r²SCAN ΔSCF on r²SCAN+rVV10 geometries gives an O atom (bonded to O, and to Si of the surface) of intact adsorbed O3 on amorphous Si3N4 with 4.3 NH2 and 4.3 NH per nm² (coverage 0.86 per nm²) (remark: not checked against measurements; one small patch, and a learned potential made the glass; the surface is metastable, as it has a lower form; at best metastable, as a reacted form is lower; less sure, as electrons probably drifted into a level that the hole pulls down) an O 1s core-level shift with respect to O bound to another O in gaseous O3 of -5.19 eV and a final-state contribution to the O 1s core-level shift relative to O bonded to O in gas-phase O3 of -2.19 eV.

r²SCAN ΔSCF on r²SCAN+rVV10 geometries gives an O atom (bonded to H and O) of intact adsorbed H2O2 on bare RuAl (110) substrate (coverage 1.00 per nm²) (remark: not checked against measurements; at best metastable, as a reacted form is lower) a shift in oxygen 1s binding energy from that of oxygen bonded to hydrogen and oxygen in H2O2 vapour, once the work function of the surface without the adsorbate is added of -4.45 eV, an initial-state part of the O 1s shift (relative to O bonded to H and O in gaseous H2O2, after adding the adsorbate-free surface's work function) of 0.52 eV and a final-state (screening) part of the O 1s shift (relative to O bonded to H and O in gaseous H2O2, after adding the adsorbate-free surface's work function) of -4.97 eV.

r²SCAN ΔSCF on r²SCAN+rVV10 geometries predicts that an O atom (bonded to 3 Ru of the surface) of reacted N2O (split into N2 (on Ru) and O (on Ru)) on Ru(0001), with a quarter layer of O in hcp hollows (2×2) (coverage 0.99 per nm²) (remark: not checked against measurements; other products may be lower) has an O 1s BE shift (after adding the work function of the surface without adsorbates, reference: O attached to N in N2O vapor) of -6.66 eV, an O 1s XPS shift due to initial-state effects, relative to N-bound O in N2O vapor, after adding the work function of the surface without adsorbate of -0.96 eV and a screening term in ΔE_B(O 1s) relative to N-bound O in N2O(g), with the adsorbate-free work function φ added to the Fermi-referenced E_B of -5.70 eV.

r²SCAN ΔSCF gives an O atom (neighbours Ga at 1.82 Å (which has 4 O), Zn at 2.00 Å (4 O), Zn at 2.09 Å (5 O), Ga at 2.14 Å (5 O); 3.15 Å from the defect) at an O vacancy holding two H (charge 0; as two H on metals; the missing O was bonded to 2 Ga and 1 Zn; nearest metals Ga at 1.8 Å, Zn at 2.0 Å, Zn at 2.5 Å, Zn at 2.6 Å and Zn at 3.5 Å) in amorphous gallium zinc oxide with an atomic Ga:Zn ratio of 1:2 (remark: not checked against measurements; a learned potential made the glass; includes a lasting rearrangement of the glass) an O 1s core-level binding energy shift relative to the O average in the defect-free film of 0.08 eV.